Within PBEsol, monoclinic Sc2Ga4AlInO12 in C2 (uniaxial [100] strain of +1%) is found to have a cell volume per atom of 11.4 A^3/atom.
Within r2SCAN+D4, monoclinic silyl fluoride in P2_1/c ([001], [010] shear strain component = +1.5%) is found to have a strain energy E_s of 0.022 meV/atom and a shear component of the stress tensor of 0.043 GPa.
orthorhombic MnCoC2 in Amm2 (at a pressure of 6 GPa) was studied in PBEsol+DMFT, where its largest paramagnetic-state d-shell local moment at long times equals 0.142 μB, its maximum short-time (τ = 0) d-shell moment equals 1.852 μB and its quasi-particle mass in units of the bare band mass equals 1.250.
When CuInTe2 (I-42d) is measured, the Young's modulus is 64 GPa (chalcopyrite, ultrasound). Within PET-OMAD-S+D3(BJ) (machine-learned potential), CuInTe2 in I-42d is found to have a Hill-averaged shear modulus G_H of 17.76 GPa, an isotropic Young's modulus in the Voigt–Reuss–Hill (VRH) scheme of 48.08 GPa, a C11 of 68.05 GPa, a C12 of 47.93 GPa, a C13 of 47.85 GPa and a C33 of 68.22 GPa.
monoclinic Ni2CoAuSe8 in C2/m was studied in PBEsol+DMFT, where its largest paramagnetic-state d-shell local moment at long times equals 0.087 μB, its maximum short-time (τ = 0) d-shell moment equals 1.341 μB and its quasi-particle mass in units of the bare band mass equals 1.119.
Within HISS, orthorhombic Ti4MoGeSi2 in Imm2 (-1.2% isotropic strain within the (001) plane) is found to have a density of states within about 0.2 eV of the Fermi energy of 0.397 states/eV per atom, a strain energy E_s of 2.534 meV/atom and an average in-plane stress (σ_xx + σ_yy)/2 (tensile > 0) of -2.518 GPa.
Within HISS, tetragonal Pt5Ni in P4/mmm (spins antiparallel between neighbouring (110) planes) (remark: doubtful: it includes the strain energy of another functional's geometry) is found to have an energy with respect to the ferromagnetically initialized state of 265.1 meV per Ni atom.
Within CHGNet 0.3.0 (machine-learned potential), tetragonal PdNi2In in P4/mmm (+2% isotropic strain within the (001) plane) is found to have a strain energy E_s of 2.986 meV/atom and an average in-plane stress (σ_xx + σ_yy)/2 (tensile > 0) of 1.566 GPa.
cubic V4RhPt in F-43m (+3.6% isotropic strain within the (001) plane) was studied in PBEsol, where its cell volume per atom equals 13.6 A^3/atom.
monoclinic Ti4S5Te3 in Pm was studied in r2SCAN+D3(BJ), where its enthalpy of formation equals -1.30 eV atom⁻¹.
Within PBEsol, FeAsO4 in C2 (on the lattice of FePO4) is found to have a net magnetic moment μ of 0.00 μB/atom.
tetragonal Mn4Co2PbSi in P-4m2 was studied in PET-OMat-S (machine-learned potential) (remark: doubtful: it relaxed to a cell whose proportions differ from the given one's by over 8%), where its cell volume per atom equals 12.7 A^3/atom.
MgAlInHfO6 in R3 was studied in r2SCAN+rVV10 (remark: doubtful), where its hole effective mass m_h* harmonically averaged over directions equals 3.044 mₑ.
tetragonal VFe2Ni3 in P4/mmm (+2.4% biaxial (001) strain at constant perpendicular cell length) was studied in PBEsol+DMFT, where its largest paramagnetic-state d-shell local moment at long times equals 2.289 μB and its maximum short-time (τ = 0) d-shell moment equals 2.622 μB.
Within HSE06, tetragonal PbTaNO2 in P4mm (in the unit cell of CaTaNO2) is found to have a calculated electronic band gap of 1.90 eV.
Within PET-OMat-S (machine-learned potential), Ni3GaVSe8 in R3m is found to have a cell volume per atom of 20.0 A^3/atom.